DFT results

V2Sn2S3Se5 (Cm), sheet, 1 layer by DFT (LDA) (remark: doubtful) => electron work function 5.8 eV
Zr2IrZn (P21/m), (010) surface, 8.6 Å film by SG4 => electron work function 3.8 eV
Sc3Zn2In (P4/mmm), (110) surface, 11.7 Å film by DFT-HSE06 => electron work function 4.0 eV
cubic IrCoCuAl(110) surface (F-43m, No. 216), 4.1 Å slab by optPBE-vdW => electron work function 4.8 eV
rhombohedral InAu2SbBi2(11-20) surface (R3m, No. 160), 7.1 Å slab by DFT-HSE06 => electron work function 4.3 eV
rhombohedral Mo4C3(11-20) surface (R3m, No. 160), 4.5 Å slab by DFT-HSE06 => electron work function 4.1 eV
hexagonal tantalum(0001) surface (P63/mmc, No. 194), 13.7 Å slab by r²SCAN+D3(BJ)+SOC => electron work function 3.3 eV; vs experiment: Ta (body-centered cubic, Im-3m): work function = 4.12 eV (thermionic)
hexagonal LaPdHg(10-10) surface (P-62m, No. 189), 13.4 Å slab by DFT-HSE06 => electron work function 3.1 eV
rhombohedral Zr3NbC2N2(11-20) surface (R-3m, No. 166), 8.1 Å slab by DFT-PBEsol => electron work function 3.1 eV
FeCo4Ge (C2/m), (110) surface, 12.6 Å film by DFT-r2SCAN => electron work function 4.3 eV
hexagonal BaMo3Te3(0001) surface (P63/m, No. 176), 9.1 Å slab by DFT-HSE06 => electron work function 3.3 eV
hexagonal SrMgGa4(11-20) surface (P-6m2, No. 187), 6.6 Å slab by DFT-PBEsol => electron work function 3.5 eV
tetragonal CoPd3(110) surface (P4/mmm, No. 123), 7.6 Å slab by DFT-r2SCAN => electron work function 4.8 eV
MgSc3Zn, (010) film, about 10 Å thick ({001} on the underlying tetragonal axes), with Y for the outermost Sc by DFT-r2SCAN => electron work function 3.3 eV
Sn3S5Se, Bi substituting for S (site 2 of 2) in a sheet, 1 in 20 by DFT-r2SCAN (remark: doubtful) => electron work function 5.7 eV
YCo4Sn6 (I-42m), (100) surface, 9.9 Å film by DFT-HSE06 (remark: doubtful) => electron work function 4.3 eV
Sc2Mo2C3 (C2/m), (001) surface, 15.5 Å film by DFT-r2SCAN => electron work function 4.0 eV
ZrTi4Ir (C2/m), (100) surface, 12.1 Å film by DFT-HSE06 => electron work function 3.5 eV
Ta2BSe2, atomically thin sheet by optB88-vdW => electron work function 5.3 eV
orthorhombic MgOsO4(010) surface (Cmmm, No. 65), 6.5 Å slab by rev-vdW-DF2 => electron work function 6.1 eV
tetragonal HfTa2Al2(100) surface (P4/mbm, No. 127), 10.7 Å slab by BLYP => electron work function 3.3 eV
TaRu2 (I41/amd), (001) surface, 6.0 Å film by r²SCAN+SOC => electron work function 4.9 eV
orthorhombic RuWO5(110) surface (Pmma, No. 51), 4.0 Å slab by N12 => electron work function 5.4 eV
cubic NbRhCoGa(110) surface (F-43m, No. 216), 10.7 Å slab by DFT-HSE06 (remark: doubtful) => electron work function 4.6 eV
Ca3Pt2In3 (P-62m), (10-10) surface, 12.7 Å film by v2-sregTM => electron work function 3.0 eV
cubic VIrCoAl(110) surface (F-43m, No. 216), 8.3 Å slab by DFT-PBEsol => electron work function 4.9 eV
monoclinic K2NbCl2Br4(001) surface (C2/m, No. 12), 11.8 Å slab by DFT-PBEsol => electron work function 4.2 eV
TaW2Mo2 (R-3m), (0001) surface, 4.6 Å film by DFT-HSE06 => electron work function 3.9 eV
TiZrTaSe6, Co on the Ti site in a sheet, on 1 of 4 sublattice sites by optPBE-vdW => electron work function 5.3 eV
BaCo2N2, slab model of the (101) surface, roughly 8 angstroms thick, using the ordered phase's crystallographic axes, outermost cobalt atoms replaced by zinc by DFT-r2SCAN (remark: doubtful) => electron work function 3.2 eV
Fe3Co2 (P4/mmm), (110) surface, 5.9 Å film by DFT-r2SCAN => electron work function 4.9 eV
orthorhombic YB(100) surface (Cmcm, No. 63), 3.5 Å slab by HISS => electron work function 2.8 eV